First-principles data

Task: estimate the PBEsol result for CaPtO3 [P63/mmc].
Answer: hole effective mass (harmonic mean over directions) 1.602 m_e

Q: What does MS-PBEl give for orthorhombic divanadium pentoxide [Pmmn] (+4.5% [001]/[010] shear strain)?
A: The hole effective mass (harmonic mean over directions) is 2.610 m_e.

Q: What does r²SCAN+rVV10 give for Al4CoMnO8 [F-43m] (remark: not the ground state; doubtful)?
A: The hole effective mass (harmonic mean over directions) is 1.834 m_e.

Q: What does mBJ give for PbSiTeO6 [P-6c2]?
A: The hole effective mass (harmonic mean over directions) is 0.746 m_e.

Task: estimate the LDA result for Cu6SrF8 [R-3].
Answer: hole effective mass (harmonic mean over directions) 5.865 m_e

Q: What does PBEsol give for PbTiSe3 [Amm2]?
A: The hole effective mass (harmonic mean over directions) is 0.765 m_e.

Q: What does LDA give for In3Cs2I2Br3 [C2/m]?
A: The hole effective mass (harmonic mean over directions) is 0.754 m_e.

Q: What does PBEsol give for B3P2As [Pmm2]?
A: The hole effective mass (harmonic mean over directions) is 0.266 m_e, the shear modulus (VRH average) is 150.1 GPa, the VRH Young's modulus is 342.8 GPa, the νH is 0.142 and the estimated Vickers hardness (empirical correlation) is 22.66 GPa.

Task: estimate the HSE06+D3(BJ) result for C10H8N2 [P2_1/c] (remark: doubtful).
Answer: hole effective mass (harmonic mean over directions) 3.693 m_e

Q: What does mTASK give for Cs4Ag2AsBi [Amm2]?
A: The hole effective mass (harmonic mean over directions) is 1.919 m_e.

Q: What does PBEsol give for tetragonal hafnium(IV) oxide ([110] axis strained uniaxially by -0.8%) (remark: doubtful)?
A: The hole effective mass (harmonic mean over directions) is 1.244 m_e.

Q: What does PBEsol give for AlCsAsH [P3m1] ((0001)-plane biaxial strain: +2.4%, cell clamped out of plane)?
A: The hole effective mass (harmonic mean over directions) is 1.758 m_e, the E_strained − E_unstrained is 8.505 meV/atom and the average of the two in-plane principal stresses (tension taken as positive) is 2.237 GPa.

Q: What does GLLB-SC give for AlCuMg2Se4 [I-4] (pressure: 6 GPa)?
A: The hole effective mass (harmonic mean over directions) is 0.652 m_e.

Q: What does r²SCAN+D3(BJ) give for C10H15N3O8 [P1] (remark: doubtful)?
A: The hole effective mass (harmonic mean over directions) is 3.338 m_e.

Q: What does PBEsol give for CuBS2 [I-42d] ((100)-plane biaxial strain: +1.6%, cell clamped out of plane)?
A: The hole effective mass (harmonic mean over directions) is 0.626 m_e, the E_strained − E_unstrained is 5.702 meV/atom and the average of the two in-plane principal stresses (tension taken as positive) is 4.219 GPa.

Task: estimate the r²SCAN+D3(BJ)-ATM result for C9H4Cl3IO [P-1] (at 3 GPa).
Answer: hole effective mass (harmonic mean over directions) 2.142 m_e

Q: What does mBEEF give for GaCd2LiS4 [I-4]?
A: The hole effective mass (harmonic mean over directions) is 0.594 m_e.

Q: What does PBEsol give for KLiZn3O4 [Cm] (+1.5% biaxial strain in the (001) plane)?
A: The hole effective mass (harmonic mean over directions) is 0.937 m_e, the E_strained − E_unstrained is 1.941 meV/atom and the average of the two in-plane principal stresses (tension taken as positive) is 1.779 GPa.

Q: What does GLLB-SC give for CdPb2Br6 [P-31m]?
A: The hole effective mass (harmonic mean over directions) is 0.875 m_e.

Task: estimate the r²SCAN+rVV10 result for xenon(II) fluoride [I4/mmm] ([001] axis strained uniaxially by +0.75%).
Answer: hole effective mass (harmonic mean over directions) 1.877 m_e

Task: estimate the mBJ result for Zn4MgSe4Te [Imm2] (remark: doubtful).
Answer: hole effective mass (harmonic mean over directions) 0.528 m_e

Task: estimate the MS2 result for YScInN3 [Imm2] (-1.5% uniaxial strain along [001]) (remark: doubtful).
Answer: hole effective mass (harmonic mean over directions) 0.586 m_e

Q: What does HSE06 give for Sc4Y3GdO12 [Pm]?
A: The hole effective mass (harmonic mean over directions) is 0.957 m_e and the largest atomic spin magnetic moment is 6.923 μB.

Task: estimate the PBEsol result for BiTlF6 [Fm-3m] (+2.4% uniaxial strain along [001]).
Answer: hole effective mass (harmonic mean over directions) 0.727 m_e, E_strained − E_unstrained 6.006 meV/atom and applied uniaxial stress (σ > 0 for tension) 3.809 GPa

Q: What does LDA give for SbNO [I212121] (-3% uniaxial strain along [001])?
A: The hole effective mass (harmonic mean over directions) is 1.908 m_e, the E_strained − E_unstrained is 0.575 meV/atom and the applied uniaxial stress (σ > 0 for tension) is -0.321 GPa.

Task: estimate the EV93 result for Ta2Lu3N5O2 [I4/mmm] (remark: doubtful).
Answer: hole effective mass (harmonic mean over directions) 0.891 m_e

Task: estimate the HLE17 result for Sn2CaBa3O8 [P-3m1] (remark: doubtful).
Answer: hole effective mass (harmonic mean over directions) 2.785 m_e

Task: estimate the PBEsol result for Ga2TeSe4 [I4/m] ([001] axis strained uniaxially by +1%).
Answer: hole effective mass (harmonic mean over directions) 0.987 m_e, E_strained − E_unstrained 0.528 meV/atom and applied uniaxial stress (σ > 0 for tension) 0.800 GPa

Task: estimate the SCAN result for NbCu3Se3Te [R3m].
Answer: hole effective mass (harmonic mean over directions) 0.550 m_e

Q: What does PBEsol give for Zn5Mg3S6Se2 [P3m1]?
A: The hole effective mass (harmonic mean over directions) is 0.443 m_e.

Task: estimate the PBEsol result for ordered Ga0.5Al0.5P [P3m1] ((0001) plane strained biaxially by -1%).
Answer: hole effective mass (harmonic mean over directions) 0.323 m_e, E_strained − E_unstrained 2.675 meV/atom and average of the two in-plane principal stresses (tension taken as positive) -2.035 GPa

Task: estimate the r²SCAN-L result for Sn2HfSiO8 [Pmmm].
Answer: hole effective mass (harmonic mean over directions) 2.141 m_e